DFT results

compound  system  functional  remark  result
α-cristobalite SiO2(101) with 4.9 single silanols per nm²  surface O atom (bonded to H and Si, and to Al of the adsorbate; level with the adsorbate-free surface's top heavy atom) beside the adsorbed product of the step O-AlEt2* → O-Al(CH2CH2)* + C2H6 (earlier: AlEt3 monomer binds at O-H and loses Et as C2H6), coverage 0.61 per nm²  r²SCAN+rVV10  the product may have lower forms  d_O-H 0.97 Å; d_O-Si 1.69 Å; substrate–adsorbate bond distance d(O–Al) 1.95 Å
C on O's site near the interface of amorphous Al2O3 on amorphous InGaZn4O7  6.6 Å into the amorphous InGaZn4O7 from interface 1  DFT-HSE06  one site in one model; a metastable level; includes a wider rearrangement of the stack; this method missed its lab check  defect level (+3/+2) above E_V of a-InGaZn4O7 1.45 eV